Simulation summary

formula & system & theory & remark & result \\
\hline
hydroxylated m-HfO$_2$(-111) (2.3 terminal OH/nm², 2.3 bridging OH/nm²) & reaction [C6H6N]* + Ru(EtCp)2 → EtCp* + [C6H6N]Ru(EtCp) (Ru(EtCp)2 = bis(ethylcyclopentadienyl)ruthenium) at a full inhibitor layer of aniline (bound by aniline + OH* → C6H6N* + H2O; 4.6 per nm²), less one molecule per cell,, surface cell area 1.31 nm² & rev-vdW-DF2//r2SCAN+rVV10 & not checked against measurements; from a constrained structure, not a true saddle & apparent activation energy relative to the separated reactants 5.89 eV; E$_a$ from the adsorbed state 6.60 eV \\
bare Cu(111) slab & reaction Hf(NMe2)4 → C8H23HfN4* + H* (by C-H scission; Hf(NMe2)4 = tetrakis(dimethylamido)hafnium) at a full inhibitor layer of 1,3-diisopropylimidazol-2-ylidene (bound by IiPr → IiPr*; 1.3 per nm²), less one molecule per cell,, surface cell area 1.48 nm² & rev-vdW-DF2//r2SCAN+rVV10 & not checked against measurements; an unconfirmed saddle & apparent activation energy relative to the separated reactants -0.32 eV; E$_a$ from the adsorbed state 0.72 eV \\
bare tetragonal W$_2$N(001) in the β-Mo$_2$N structure & reaction Ru(tmm)(CO)3 → C7H5O3Ru* + H* (by C-H scission, on the surface's metal atoms; Ru(tmm)(CO)3 = tricarbonyl(trimethylenemethane)ruthenium), surface cell area 1.46 nm² & RPBE//r2SCAN+rVV10 & r2SCAN+rVV10 missed its lab check on barriers; its electronic state is in doubt; the slab has a lower form & apparent activation energy relative to the separated reactants -0.80 eV \\
amorphous Al$_2$O$_3$ with 7.2 OH/nm² & reaction O-H* + RuO4 → O-RuO3(OH)*, surface cell area 1.11 nm² & rev-vdW-DF2//r2SCAN+rVV10 & r2SCAN+rVV10 missed its lab check on barriers; one patch of a glass that a learned potential made; the slab has a lower form & apparent activation energy relative to the separated reactants 0.77 eV \\
bare W(110) slab & reaction MoO2Cl2 → MoOCl2* + O* at a full inhibitor layer of aniline (bound by aniline → C6H6N* + ½ H2; 2.7 per nm²), surface cell area 1.48 nm² & optB88-vdW//r2SCAN+rVV10 & not checked against measurements; a higher saddle may lie on the way; from a constrained structure, not a true saddle; other bonds change too & apparent activation energy relative to the separated reactants -2.57 eV; inhibitor-induced shift in transition-state energy (inhibited minus uninhibited surface, each at its best site) 1.72 eV \\
bare Co(0001) & reaction Ru(tmm)(CO)3 → C7H5O3Ru* + H* (by C-H scission; Ru(tmm)(CO)3 = tricarbonyl(trimethylenemethane)ruthenium) at a full inhibitor layer of butanal (bound by butanal → C4H7O* + ½ H2; 6.1 per nm²), 1.47 nm² cell & rev-vdW-DF2//r2SCAN+rVV10 & not checked against measurements; a structure isn't fully relaxed; from a constrained structure, not a true saddle; the inhibitors move aside, over an unknown barrier & apparent activation energy relative to the separated reactants 4.54 eV; E$_a$ from the adsorbed state 4.86 eV; inhibitor-induced shift in transition-state energy (inhibited minus uninhibited surface, each at its best site) 6.72 eV \\
uncovered cubic TaN(100) in a distorted form & reaction HfCl4 → HfCl4* (between the inhibitors) at a full inhibitor layer of 3-hexyne (bound by hexyne → C6H9* + ½ H2; 3.2 per nm²), less one molecule per cell,, surface cell area 1.54 nm² & rev-vdW-DF2//r2SCAN+rVV10 & not checked against measurements; its electronic state is in doubt; the ideal slab's distortion is peculiar to this cell; the top may be a constrained point on the way into the layer & apparent activation energy relative to the separated reactants -0.25 eV; E$_a$ from the adsorbed state 0.70 eV \\
bare TiN(100) surface & reaction [C5H9O2]* + Mo(CO)6 → [C5H9O2]Mo(CO)5* + CO at a full inhibitor layer of pivalic acid (bound by tBuCOOH → C5H9O2* + ½ H2; 3.9 per nm²), surface cell area 1.78 nm² & optB88-vdW//r2SCAN+rVV10 & not checked against measurements; from a constrained structure, not a true saddle; the reference layer relaxed to a lower form & apparent activation energy relative to the separated reactants 5.16 eV \\
a-Si$_3$N$_4$ (F: 4.3 nm⁻², NH: 4.3 nm⁻²) & reaction Ru(PhEt)(Et-chd) → Ru(PhEt)* + Et-chd (Ru(PhEt)(Et-chd) = (1-ethyl-1,4-cyclohexadiene)(ethylbenzene)ruthenium), surface cell area 1.16 nm² & rev-vdW-DF2//r2SCAN+rVV10 & r2SCAN+rVV10 missed its lab check on barriers; a higher saddle may lie on the way; a lower path may exist; an approximate top, which may be no true saddle; its edge-sharing tetrahedra may be unusually reactive; one patch of a glass that a learned potential made; the slab has a lower form & apparent activation energy relative to the separated reactants 1.15 eV \\
amorphous SiO$_2$ with 4.1 OH/nm² & reaction O-H* + NiCp2 → O-Ni(C5H5)* + CpH (NiCp2 = bis(cyclopentadienyl)nickel), surface cell area 1.45 nm² & HSE06-D3(BJ)//r2SCAN+rVV10 & r2SCAN+rVV10 missed its lab check on barriers; one patch of a glass that a learned potential made; the reference surface relaxed to a lower form; the slab has a lower form & apparent activation energy relative to the separated reactants 0.14 eV \\
hydroxylated monoclinic ZrO2(-111), with 4.5 bridging OH per nm², carrying the product of Mo(PhEt)2 → Mo(PhEt)* + PhEt & reaction Mo(PhEt)* + H2 → Mo(H2)* + PhEt (with the co-reactant's H-H bond parted), 1.33 nm² cell & HSE06-D3(BJ)//r2SCAN+rVV10 & not checked against measurements; a lower path may exist; a spin crossing wasn't calculated; the precursor's own reaction is doubtful; the products lie above the transition state; the saddle covers only an earlier part of the step & apparent activation energy relative to the separated reactants 0.01 eV \\
disordered RuO$_2$/Ru(0001) with 3.8 OH nm⁻², a stand-in for ruthenium's native oxide & reaction MoCl5 → MoCl4* + Cl* at a full inhibitor layer of butanethiol (bound by BuSH + OH* → C4H9S* + H2O; 3.8 per nm²), less one molecule per cell,, surface cell area 1.57 nm² & r2SCAN+rVV10 & not checked against measurements; from a constrained structure, not a true saddle; its electronic state is in doubt; one patch of a glass that a learned potential made; the reference layer relaxed to a lower form; the top may be a constrained point on the way into the layer & apparent activation energy relative to the separated reactants -0.93 eV; inhibitor-induced shift in transition-state energy (inhibited minus uninhibited surface, each at its best site) 1.32 eV \\